Task: estimate the HSE06 result for P_i[0] in trigonal In2Ga2PSb3 (No. 156) (supercell of 32 atoms).
Answer: calculated gap between filled and empty levels 0.000 eV

Task: estimate the EV93 result for a neutral W vacancy (next to 2 Se and 4 Te) in WMoSeTe3 (Pmm2) (24-atom cell).
Answer: calculated gap between filled and empty levels 0.000 eV

Q: What does PBE0 give for a neutral Te vacancy (next to 3 Mo) in WMo3S2Te6 (Imm2) (24-atom cell) (remark: doubtful: the moment doesn't fit the electron count, so bands are partly filled on this k-mesh)?
A: The calculated gap between filled and empty levels is 0.000 eV, the net spin moment of the cell is 1 μB and the largest spin moment on one atom is 0.741 μB.

Task: estimate the TM result for Se_P (site 4 of 6) in trigonal AlB2P3 (No. 156) (1 out of 18).
Answer: calculated gap between filled and empty levels 0.000 eV

Q: What does r2SCAN+D3(BJ)-ATM give for As_Sb[0] in tetragonal In4PAsSb2 (No. 121) (supercell of 32 atoms)?
A: The calculated gap between filled and empty levels is 0.000 eV.

Q: What does LDA give for tetragonal indium gallium nitride In4Ga3N7 (No. 119)?
A: The calculated gap between filled and empty levels is 0.179 eV.

Q: What does PBE0 give for Zn_Li in tetragonal lithium chromium fluoride Li2CrF6 (No. 136) (1 out of 8)?
A: The calculated gap between filled and empty levels is 2.353 eV, the net spin moment of the cell is 9 μB and the largest spin moment on one atom is 2.574 μB.

Q: What does HSE06 give for a neutral Hf vacancy (site 2 of 2) in HfSnO4 (Pmmm) (24-atom cell)?
A: The calculated gap between filled and empty levels is 0.744 eV, the net spin moment of the cell is 4 μB and the largest spin moment on one atom is 0.709 μB.

Task: estimate the DD-r2SCANH result for V_Ca[0] in rhombohedral calcium bismuth tantalum oxide Ca2BiTaO6 (No. 148) (supercell of 30 atoms).
Answer: calculated gap between filled and empty levels 2.261 eV

Q: What does r2SCAN50 give for Ag substituting for Ca in CaSnO3 (R-3) (1 in 8)?
A: The calculated gap between filled and empty levels is 4.640 eV, the net spin moment of the cell is 1 μB and the largest spin moment on one atom is 0.667 μB.

Q: What does r2SCAN give for Hg_Zn in triclinic CuZn2P2O8 (No. 2) (1 out of 4)?
A: The calculated gap between filled and empty levels is 1.464 eV.

Q: What does HSE06 give for a neutral K interstitial in BaSi2 (P4332) (24-atom cell)?
A: The calculated gap between filled and empty levels is 0.000 eV.